F-decorated O vacancy near the interface of amorphous HfO2 on amorphous In3GaZn2O8, d_int = 0.5 Å (in a-In3GaZn2O8, from interface #1) by DFT-r2SCAN (remark: one site in one model; not checked against measurements) -> binding energy relative to interstitial F 5.4 Å into amorphous In3GaZn2O8, bound positive, Fermi level at the amorphous In3GaZn2O8 conduction band edge 2.50 eV